Simulation summary

Formula & Case & Functional & Remark & Result \\
\hline
amorphous SiO$_2$ slab terminated with OH at an areal density of 4.1 nm⁻² & etch step (*O)SiCl3 + HF(g) → *OH + SiCl3F(g) (HF breaking the last Si-O back bond; once the site has reacted with 2 HCl), 1.45 nm² slab cell, reaction at the Si with starting bonds of 1.61 Å to O and 2.01, 2.03 and 2.04 Å to Cl, of which the 1.61 Å one is cleaved & r²SCAN+rVV10 & not checked against measurements; one patch of a glass that a learned potential made; one site of one small amorphous model; the surface is metastable, as it has a lower form & initial-state adsorption energy E$_{ad}$ (negative for binding) -0.64 eV; relative energy of the separated products (separated reactants = 0) -0.10 eV; reaction energy E$_{rxn}$ (separated reactants to separated products, best of the sites sampled) -0.29 eV; energy of the adsorbed products relative to the separated reactants -0.43 eV \\
Si(100)-(2×1) slab fully Cl-capped at the dimers, one Cl per dimer atom & etch step (*Si)2(*SiCl)SiCl + Cl2(g) → (*Si)2SiCl2 + *SiCl2 (Cl2 breaking the Si-Si dimer bond), cell area 1.18 nm² & HSE06-D3(BJ)//r²SCAN+rVV10 & not checked against measurements & binding energy of the reactant on the surface before reaction (negative if bound) -0.19 eV; reaction energy ΔE$_r$ from the isolated reactants to the product -1.54 eV \\